Computed values

cleavage of fluorine from surface-bound Al(CH3)2F, with Al(CH3)2 and F both staying adsorbed, on Ni2Al3(10-11) terminated by aluminum by rev-vdW-DF2 => Al-F distance in the transition state (breaking bond) 3.42 Å, magnitude of the transition state's imaginary frequency (rigid slab) 86 cm-1, net Bader charge on the adsorbate in the transition state -0.64 e, zero-point correction to the forward barrier -0.02 eV